Simulation summary

## Ga₂AlAsTe₂S (Cm)
r²SCAN results
mean distance from Te to its 2 nearest neighbours: 2.644 Å
mean distance from S to its 2 nearest neighbours: 2.212 Å